Simulation summary

compound & space group & system & functional & remark & result \\
\hline
MgCdPI & P3m1, trigonal & -1% equibiaxial strain in (0001) & DFT (LDA) & - & lowest optical phonon at the zone centre (negative if imaginary) 30.51 cm⁻¹ \\
BaHfCCl & R3m, rhombohedral & - & DFT (LDA) & - & density of states within about 0.2 eV of the Fermi level 0.379 states/eV per atom; mean Fermi velocity 4.772 10⁵ m/s \\
InGa$_4$AlSb$_6$ & Cm, monoclinic & - & DFT-PBE & - & calculated band gap 0.0 eV \\
ScGa$_2$P$_2$As & P$\bar{6}$m2, hexagonal & same cell size and shape as ScIn$_2$P$_2$As & PBE+D3(BJ) & - & mean distance to the nearest neighbour 2.565 Å; mean distance from the Ga site to its 4 nearest neighbours 2.581 Å \\
AgCu$_5$Sb$_2$ & Amm2, orthorhombic & - & DFT-PBE & - & volume 16 Å³ per atom \\
Pb$_2$ZrTiO$_6$ & Pmm2, orthorhombic & initial structure: Pm & SevenNet-l3i5 (machine-learned potential) & - & volume 14 Å³ per atom \\
Ge2SSe & - & sheet, +2.4% biaxial strain in its plane & PET-MAD-S 1.6 (machine-learned potential) & doubtful: it relaxed to a cell whose proportions differ from the given one's by over 8%; without LO-TO splitting & top optical phonon 324 cm⁻¹ \\
Ta$_3$NbN$_4$ & C2, monoclinic & - & mBJ & doubtful & mean electron mass 0.49 electron masses \\